VRuFe2 (P4/mmm, no. 123) by DFT-PBEsol → lowest optical-branch frequency at the BZ center (negative for an imaginary mode) 179.6 cm-1
Sr2CN2H2 (P-3m1, no. 164) by PET-MAD-S 1.6 (machine-learned potential) → lowest optical-branch frequency at the BZ center (negative for an imaginary mode) 71.66 cm-1
Cu8Ga (I4/mmm, no. 139) by SevenNet-0 (machine-learned potential) → lowest optical-branch frequency at the BZ center (negative for an imaginary mode) 111.5 cm-1
MnCuNi2Al4 (P4/mmm, no. 123) by MACE-MPA-0 (machine-learned potential) → lowest optical-branch frequency at the BZ center (negative for an imaginary mode) 118.1 cm-1
Ta4V3 (P6/mmm, no. 191) by DFT-HSE06 → lowest optical-branch frequency at the BZ center (negative for an imaginary mode) 105.4 cm-1
NbAu3 (Pmmn, no. 59) by DFT-PBEsol → lowest optical-branch frequency at the BZ center (negative for an imaginary mode) 61.41 cm-1
Li2CdSTe (P3m1, no. 156) by PET-OMat-S (machine-learned potential) → lowest optical-branch frequency at the BZ center (negative for an imaginary mode) 76.30 cm-1
YSc2As3 (I4/mmm, no. 139) by DFT-PBEsol → lowest optical-branch frequency at the BZ center (negative for an imaginary mode) 83.53 cm-1
Ga8N3As4Sb (P3m1, no. 156) by MACE-MPA-0 (machine-learned potential) → lowest optical-branch frequency at the BZ center (negative for an imaginary mode) 26.39 cm-1
Nb2Pt2Se5Te3 (P3m1, no. 156) by r²SCAN+rVV10 → lowest optical-branch frequency at the BZ center (negative for an imaginary mode) 15.35 cm-1
Sn2ZrO4 (P4_2/mbc, no. 135) by DFT-PBEsol → lowest optical-branch frequency at the BZ center (negative for an imaginary mode) 43.61 cm-1, mean electronic dielectric constant ε_∞ 5.596, orientationally averaged refractive index in the long-wavelength limit 2.366
Hf2TaWCr8 (P-4m2, no. 115) by DFT-PBEsol → lowest optical-branch frequency at the BZ center (negative for an imaginary mode) 108.2 cm-1
hcp Ru (P63/mmc) by BLYP → lowest optical-branch frequency at the BZ center (negative for an imaginary mode) 177.8 cm-1
La6In3PSe2 (C2/m, no. 12) by MACE-MPA-0 (machine-learned potential) → lowest optical-branch frequency at the BZ center (negative for an imaginary mode) 37.38 cm-1
Fe2NiB2 (P4/mbm, no. 127) by SevenNet-0 (machine-learned potential) → lowest optical-branch frequency at the BZ center (negative for an imaginary mode) 140.5 cm-1
FeCo2Pb (Fm-3m, no. 225) by BEEF-vdW → lowest optical-branch frequency at the BZ center (negative for an imaginary mode) 143.0 cm-1
ZrCdMg2 (P4/mmm) by DFT-HSE06 → lowest optical-branch frequency at the BZ center (negative for an imaginary mode) 119.8 cm-1
CrFe3 (P-6m2, no. 187) by MEAM (force field) → lowest optical-branch frequency at the BZ center (negative for an imaginary mode) 83.85 cm-1
ordered Y2S0.5Se2.5 (C2/m, no. 12) by PET-OMAD-S (machine-learned potential) → lowest optical-branch frequency at the BZ center (negative for an imaginary mode) 53.04 cm-1
SrCaNI (P-6m2) by PET-OMat-S (machine-learned potential) → lowest optical-branch frequency at the BZ center (negative for an imaginary mode) 44.52 cm-1
Sc5HfLi4 (P4/mmm, no. 123) by DFT-PBEsol → lowest optical-branch frequency at the BZ center (negative for an imaginary mode) 40.66 cm-1
RbInS2 (R-3m, no. 166) by PET-OMat-S (machine-learned potential) → lowest optical-branch frequency at the BZ center (negative for an imaginary mode) 64.54 cm-1
C16H11IO (P1, no. 1) by rVV10 → lowest optical-branch frequency at the BZ center (negative for an imaginary mode) 33.06 cm-1
RbInBiH (P3m1, no. 156) by DFT (LDA) → lowest optical-branch frequency at the BZ center (negative for an imaginary mode) 70.41 cm-1